An ordered monolayer of the phosphonic acid C11H25O4P (R-PO(OH)2 → RPO3H* + ½ H2, R = 11-hydroxyundecyl) on bare Pt(111) surface was studied in optB88-vdW on rev-vdW-DF2 geometries (remark: not checked against measurements; a small difference, which magnifies errors; at one density or more, includes a rearrangement of the surface), where its reaction energy per additional molecule as coverage goes from 4.28 to 5.00 nm⁻² (negative if favourable) equals -2.6 eV. An ordered monolayer of the carboxylic acid C12H25NO2 (R-COOH → RCOO* + ½ H2, R = 11-aminoundecyl) on bare Ni(111) was studied in rev-vdW-DF2 (remark: not checked against measurements; a small difference, which magnifies errors), where its reaction energy per additional molecule as coverage goes from 3.85 to 4.81 nm⁻² (negative if favourable) equals -1.9 eV and its reaction energy per additional molecule as coverage goes from 4.81 to 5.50 nm⁻² (negative if favourable) equals -1.3 eV. An ordered monolayer of the carboxylic acid C13H26O2 (R-COOH → RCOO* + ½ H2, R = dodecyl) on bare CoSi2(111), ending in a Si-Co-Si trilayer was studied in BEEF-vdW on rev-vdW-DF2 geometries (remark: not checked against measurements; a small difference, which magnifies errors), where its reaction energy per additional molecule as coverage goes from 3.28 to 4.10 nm⁻² (negative if favourable) equals -3.2 eV. Within BEEF-vdW on rev-vdW-DF2 geometries, an ordered monolayer of the phosphonic acid C11H26NO3P (R-PO(OH)2 → RPO3H* + H*, R = 11-aminoundecyl, H* on a surface anion) on (-111) face of bare monoclinic ZrO2 (remark: not checked against measurements; a small difference, which magnifies errors; at one density or more, a proton has passed between the heads, so the equation gives their average form; at one density or more, protons moved, so the layer isn't quite the equation's product) is found to have a reaction energy per additional molecule as coverage goes from 2.25 to 4.51 nm⁻² (negative if favourable) of -1.6 eV. An ordered monolayer of the amine C4H11N (R-NH2 → RNH2*, R = butyl) on bare Ta(110) surface was studied in optB88-vdW on rev-vdW-DF2 geometries (remark: not checked against measurements; a small difference, which magnifies errors), where its reaction energy per additional molecule as coverage goes from 3.72 to 4.35 nm⁻² (negative if favourable) equals -1.3 eV and its reaction energy per additional molecule as coverage goes from 4.35 to 5.21 nm⁻² (negative if favourable) equals -0.9 eV. An ordered monolayer of the phosphonic acid C18H39O3P (R-PO(OH)2 → RPO3H* + ½ H2, R = octadecyl) on bare Ru(0001) surface was studied in BEEF-vdW on rev-vdW-DF2 geometries (remark: not checked against measurements; a small difference, which magnifies errors), where its reaction energy per additional molecule as coverage goes from 3.17 to 3.97 nm⁻² (negative if favourable) equals -3.7 eV and its reaction energy per additional molecule as coverage goes from 3.97 to 4.54 nm⁻² (negative if favourable) equals -1.2 eV. An ordered monolayer of the thiol C11H24S (R-SH → RS* + H*, R = undecyl, H* on a surface anion) on bare TiO2(110) in the rutile structure was studied in rev-vdW-DF2 (remark: not checked against measurements; sensitive to the slab's thickness; a small difference, which magnifies errors; at one density or more, not every molecule is bonded to the surface; at one density or more, protons moved, so the layer isn't quite the equation's product), where its reaction energy per additional molecule as coverage goes from 3.49 to 5.23 nm⁻² (negative if favourable) equals -1.2 eV. An ordered monolayer of the alcohol C10H5F17O (R-OH → RO* + H*, R = 1H,1H,2H,2H-perfluorodecyl, H* on a surface anion) on bare GeO2(110) in the rutile structure was studied in optB88-vdW on rev-vdW-DF2 geometries (remark: not checked against measurements; sensitive to the slab's thickness; a small difference, which magnifies errors; at one density or more, protons moved, so the layer isn't quite the equation's product), where its reaction energy per additional molecule as coverage goes from 2.80 to 3.74 nm⁻² (negative if favourable) equals -2.6 eV. Within rev-vdW-DF2, an ordered monolayer of the alcohol C12H26O (R-OH → RO* + ½ H2, R = dodecyl) on bare NiAl(110) (remark: not checked against measurements; a small difference, which magnifies errors) is found to have a reaction energy per additional molecule as coverage goes from 3.46 to 4.33 nm⁻² (negative if favourable) of -2.3 eV. Within BEEF-vdW on rev-vdW-DF2 geometries, an ordered monolayer of the silanetriol C12H12O3Si (O-H* + R-Si(OH)3 → O-Si(OH)2R* + H2O, R = biphenyl-4-yl) on 4H-SiC(0001) slab whose top Si atoms each carry one OH (remark: not checked against measurements; on the hexagonally stacked one of this polytype's two terraces; the silanes aren't cross-linked; a small difference, which magnifies errors; at one density or more, a packing that reacted further is lower, so the layer may not last) is found to have a reaction energy per additional molecule as coverage goes from 4.07 to 4.88 nm⁻² (negative if favourable) of 6.9 eV. An ordered monolayer of the thiol C6H5F9S (R-SH → RS* + H*, R = 1H,1H,2H,2H-perfluorohexyl, H* on a surface anion) on unpassivated (10-10) face of wurtzite ZnO was studied in optB88-vdW on rev-vdW-DF2 geometries (remark: not checked against measurements; a small difference, which magnifies errors), where its reaction energy per additional molecule as coverage goes from 1.99 to 2.39 nm⁻² (negative if favourable) equals -2.0 eV and its reaction energy per additional molecule as coverage goes from 2.39 to 2.98 nm⁻² (negative if favourable) equals -2.5 eV. An ordered monolayer of the sulfonic acid C6H6O3S (R-SO3H → RSO3* + ½ H2, R = phenyl) on bare Cu(100) surface was studied in rev-vdW-DF2 (remark: not checked against measurements; a small difference, which magnifies errors), where its reaction energy per additional molecule as coverage goes from 3.94 to 4.51 nm⁻² (negative if favourable) equals -1.4 eV and its reaction energy per additional molecule as coverage goes from 4.51 to 5.26 nm⁻² (negative if favourable) equals 0.2 eV.